First-principles data

| compound | symmetry | system | functional | remark | result |
|---|---|---|---|---|---|
| GaN(0001) surface with hydrogen adatoms | - | neutral Be atom on Ga's site, θ_H = 0.75 ML, cell area 1.05 nm² | r²SCAN+rVV10 | the polar slab has an unscreened field | Bader charge of the Be atom (in the top atomic layer (a covered site)) 1.72 e; Bader charge of the Be atom (in the top atomic layer (a threefold site)) 1.73 e; Bader charge of the Be atom (in the third atomic layer) 1.73 e; Bader charge of the Be atom (in the fifth atomic layer) 1.73 e |
| ordered Ga<sub>0.125</sub>Al<sub>0.875</sub>N | Cm, monoclinic | Be incorporated on the Ga sublattice (BeGa), ordered alloy | r²SCAN | - | Q<sub>Bader</sub>(Be), q = -1 1.73 e |